harmonic transition-state theory on RPBE//rev-vdW-DF2 run on the reaction CCCC* → CCC* + C* on Si-terminated NiSi2(111) (remark: a much lower path may exist) finished: common logarithm of the rate constant of the back reaction in s⁻¹ per site, at 300 °C and unit coverages = 3.0
DD-PBE0 on HSE06 geometries run on rutile SnO2, magnesium substitutional on tin, charge +1, spin 3/2, about Cs symmetry, nucleus: Sn with 6 O at 2.00 to 2.18 Å, 2.18 Å from the atom with the most spin, mean of 2 alike (remark: a lower, rearranged state exists; the ground state is unsure) finished: Voronoi spin population of the atom = -0.006 electrons
ωB97M-V//ωB97X-D3(BJ) run on the gas-phase dissociation MoF2(NH2)⁺ → MoF2⁺ + NH2 (remark: not checked against measurements) finished: dissociation energy at 0 K = 4.00 eV
transition-state theory on r2SCAN+rVV10 run on clean W(110), (cyclopentadienyl)tris(dimethylamido)hafnium adsorbed on a full inhibitor layer of 3-hexyne (bound by hexyne → C6H9* + ½ H2; 3.4 per nm²), 10 Pa gas pressure, 1.48 nm² cell (remark: not checked against measurements; with estimated vibrations) finished: base-10 logarithm of the equilibrium fractional coverage of the intact adsorbate at 250 °C, without reactions = -8.2
r2SCAN molecular dynamics run on HfO2, recoiling O atom, monoclinic baddeleyite structure, axes a < b < c, β = 99°, bonded to 4 Hf, 192-atom cell at 0 K, kicked along [1 0.07 0.37], 61° from pointing at a bonded neighbour, on a line that passes 0.9 Å from the O atom 2.8 Å ahead, one trajectory after a recoil of 27.1 eV finished: PKA displacement at t = 311.8 fs = 3.49 Å, PKA displacement at t = 469.3 fs = 3.59 Å
hybrid DFT (HSE06) run on polar orthorhombic (Pca21) ZrO2 with Sn on 18.8% of the cation sites, fully relaxed Zr26Sn6O64 supercell, one special quasi-random structure (remark: not checked against measurements) finished: lattice parameter a = 5.358 Å, cell parameter b = 5.037 Å, c-axis length = 5.102 Å
r2SCAN molecular dynamics run on α-quartz SiO2(10-10) with 7.6 vicinal silanols per nm², recoil ejection of OH from the surface, 1.31 nm² cell, 0 K, one simulation of a 7.778 eV kick along the outward normal to the whole OH unit, which is anchored by 1 O-Si bond and whose O sits 0.01 Å below the top atom finished: magnetic moment summed over the atomic spheres of the OH at 5.97 fs = 0.00 μB, magnetic moment summed over the atomic spheres of the OH at 13.09 fs = 0.00 μB, magnetic moment summed over the atomic spheres of the OH at 21.87 fs = 0.41 μB, magnetic moment summed over the atomic spheres of the OH at 33.87 fs = 0.62 μB, magnetic moment summed over the atomic spheres of the OH at 48.87 fs = 0.67 μB, magnetic moment summed over the atomic spheres of the OH at 66.87 fs = 0.72 μB
HSE06-D3(BJ)//r2SCAN+rVV10 run on β-Si3N4(0001) with 6.0 NH2 and 6.0 NH per nm², reaction N-H* + SiH4 → N-SiH3* + H2 (first ligand exchange), 1.50 nm² cell (remark: r2SCAN+rVV10 missed its lab check on barriers) finished: activation energy from the adsorbed state = 1.43 eV, ETS − E(separated reactants) = 1.14 eV, energy barrier of the reverse surface reaction, from adsorbed products = 1.82 eV, energetic span of the reaction path, desorption included (largest rise from any state to a later one) = 1.43 eV
ωB97M-V//ωB97X-D3(BJ) run on Si(O)HBr → Si(O)H + Br (gas phase) (remark: not checked against measurements) finished: dissociation energy at 0 K = 3.69 eV
harmonic transition-state theory on optB88-vdW//rev-vdW-DF2 run on the reaction MoHO2F* → MoO2F* + H* on Mo(110) (remark: the same calculation in rev-vdW-DF2 missed its lab check on barriers) finished: log10 of the forward rate constant in s⁻¹ at 200 °C = 11.6, log10 of the forward rate constant in s⁻¹ at 300 °C = 11.9, log10 of the forward rate constant in s⁻¹ at 400 °C = 12.1, common logarithm of the rate constant of the back reaction in s⁻¹ per site, at 300 °C and unit coverages = 9.8
PBEsol + Boltzmann transport with a constant mean free path run on cubic HgCsCl3, r2SCAN-optimized geometry (remark: the same calculation in r2SCAN missed its lab check; without dispersion, so weakly bound layers or chains may lie too far apart; its Fermi surface is small, so slight doping could change this greatly; it has a gap, or nearly one, in some functional, so may be no metal; may not be converged) finished: ordinary Hall coefficient for ωcτ ≪ 1 at 295 K (RH < 0 for electrons) = 77.4 ×10⁻¹⁰ m³/C
transition-state theory on r2SCAN+rVV10 run on clean Ru(0001), reaction Hf(NO3)4 → HfN4O11* + O* (in which further bonds part too), 10 Pa gas pressure, 1.01 nm² cell (remark: this method missed its lab check on sticking probabilities; an upper limit; no saddle was found; other bonds change too) finished: lg(r_net / s⁻¹) per site, competing pathways excluded, T = 150 °C = 4.1, lg(r_net / s⁻¹) per site, competing pathways excluded, T = 250 °C = 4.0, lg(r_net / s⁻¹) per site, competing pathways excluded, T = 350 °C = 4.0, lg(r_net / s⁻¹) per site, competing pathways excluded, T = 450 °C = 4.0
PBE0-D3(BJ)//ωB97X-D3(BJ) run on gas-phase dissociative ionization e⁻ + SiH3(vinyl) → SiH3⁺ + C2H3 + 2 e⁻ (remark: not checked against measurements) finished: thermodynamic threshold energy at 0 K = 12.16 eV
DFT (r2SCAN) run on reduced-density amorphous InGaZnO4 (ρ = 5.24 g cm⁻³), Ga atom (bonded to 4 O; 3.79 Å from the defect) at interstitial H (charge -1; as a hydroxyl; nearest metals Zn at 2.7 Å, In at 2.7 Å, Ga at 3.0 Å, Ga at 3.1 Å and In at 3.2 Å) (remark: such values missed their lab check; a learned potential made the glass; metals trap two of the electrons, and in HSE06 such forms are almost never as stable as charge +1; includes a lasting rearrangement of the glass) finished: C_Q (e²qQ/h) of ⁷¹Ga = 17.0 MHz, EFG asymmetry parameter η = 0.81
ωB97X-D3(BJ) run on transition state of the gas-phase reaction Ru(tmm)(CO)2 + HOSiH2OSiH2OH → RuH(OSiH2OSiH2OH)(tmm)(CO)2, singlet path; second reactant: a molecular model of a pair of neighbouring silanols; surface modeled: silica; tmm: trimethylenemethane finished: d(H–O) of the breaking bond = 1.59 Å, breaking-bond H-O MBO = 0.15, bond-forming Ru···H distance = 1.60 Å, Mayer bond order (MBO) of the Ru–H bond being formed = 0.57, bond-forming Ru···O distance = 2.15 Å, Mayer bond order (MBO) of the Ru–O bond being formed = 0.46
PBEsol ΔSCF on r2SCAN+rVV10 geometries run on Si-terminated bare CoSi2(111) surface (outermost trilayer Si-Co-Si), Zr atom (in Cl3Zr; bonded to 3 Cl, and to 4 Si and 3 Co of the surface) of reacted ZrCl4 (split into Cl3Zr (on Co and Si) and Cl (on Co and Si)), adsorbed at an areal density of 0.91/nm² (remark: its lab check passed, but had no case like this; its calibration, in a metal, may not carry over; other products may be lower; less sure for a transition metal in a compound) finished: Zr 3d5/2 core-level binding energy relative to EF (calibrated against one experimental peak) = 180.08 eV
PBEsol on HSE06 geometries run on diamond cubic Si in Fd-3m, ruthenium at an interstitial site, charge -1, spin 1/2, about D2d symmetry, nucleus: Si with 4 Si at 2.31 to 2.38 Å and 1 Ru at 2.44 Å, 2.44 Å from the atom with the most spin, mean of 4 alike finished: Voronoi spin population of the atom = 0.062 electrons
transition-state theory on optB88-vdW//r2SCAN+rVV10 run on clean Pt(111), reaction HfCl4 → HfCl3* + Cl*, 10 Pa gas pressure, 1.07 nm² cell (remark: r2SCAN+rVV10 missed its lab check on sticking probabilities; its electronic state is in doubt) finished: Arrhenius Ea of the reaction from the adsorbed state at 250 °C = 0.29 eV, decadic logarithm of the rate coefficient in s⁻¹ for reaction out of the adsorbed state at 250 °C = 10.2, log10 of the reverse rate constant in s⁻¹ at 250 °C = 9.8, log10 of forward reaction events per site per second at 250 °C, disregarding the reverse reaction = 4.1
DFT (r2SCAN) run on amorphous indium zinc oxide with an atomic In:Zn ratio of 5:1, O atom (bonded to 3 In and 1 Zn; 3.92 Å from the defect) at interstitial H (charge -1; as H on metal; nearest metals In at 1.9 Å, In at 1.9 Å, Zn at 2.8 Å, Zn at 2.9 Å and In at 3.1 Å) (remark: not checked against measurements; a learned potential made the glass; usually not the lowest form at this charge; includes a lasting rearrangement of the glass; without the cell's charged background, about 0.2 eV higher per unit of positive charge; with the core hole its sign may differ) finished: O 1s XPS binding energy shift (initial-state approximation) referenced to the mean of all O sites in the defect-free film = 0.01 eV, O 1s binding energy shift in the initial-state approximation, relative to the same atom without the defect = 0.14 eV
transition-state theory on optB88-vdW//r2SCAN+rVV10 run on amorphous Al2O3 with 7.2 OH per nm², reaction Ru(dmbd)(CO)3 → Ru(dmbd)(CO)2* + CO (Ru(dmbd)(CO)3 = tricarbonyl(2,3-dimethylbutadiene)ruthenium), 1.11 nm² cell, gas at 10 Pa (remark: not checked against measurements; one patch of a glass that a learned potential made; the slab has a lower form) finished: lg(k_des/s⁻¹) for gaseous product desorption, T = 250 °C = 12.8
PBEsol on rescaled r2SCAN geometries run on an extra N atom in amorphous Ta4N5, in one cell, at the highest saddle of the easiest endless path, with nearby atoms N 1.47, Ta 2.04, Ta 2.20, Ta 2.32, Ta 2.49 Å away, without zero-point energy (remark: not checked against measurements; exchange with the host's own atoms wasn't searched, and may be easier; for H in metallic glasses such barriers are mostly above the measured ones; a learned potential made the glass) finished: activation energy for permeation per atom relative to N2 gas = 1.89 eV, activation energy for diffusion Qd = 3.64 eV
LAK on r2SCAN geometries run on amorphous In-Ga-Zn-O (In:Ga:Zn = 1:4:1), Ga atom (bonded to 5 O; 3.92 Å from the defect) at an O vacancy holding two H (charge +2; as one H on metal and a hydroxyl; the missing O was bonded to 1 In and 2 Ga; nearest metals Ga at 1.6 Å, Ga at 2.0 Å, In at 2.6 Å, Ga at 3.2 Å and Ga at 3.3 Å) (remark: such values missed their lab check; a learned potential made the glass) finished: C_Q (e²qQ/h) of ⁷¹Ga = -9.9 MHz
RPBE on rescaled rev-vdW-DF2 geometries run on one boron atom incorporated in delta-phase Ni2Si at the nickel lattice site 0.7 Å below the (100) surface terminated by nickel, indexed with b < a < c (remark: the same calculation in rev-vdW-DF2 missed its lab check on pure metals) finished: E_segr from a like site at 3.8 Å depth to this site (negative if exothermic) = -0.18 eV
DFT (r2SCAN) run on the coincidence interface of Al3Sc(111) with N-terminated wurtzite AlN(000-1), matched at 4:13 surface cells, rotated by 13.9°, AlN strained by 3.2% and 3.2% (remark: not checked against measurements; an idealized interface; a lower structure may exist) finished: W_sep, cleavage plane in Al3Sc behind its interfacial layer = 1.97 J m-2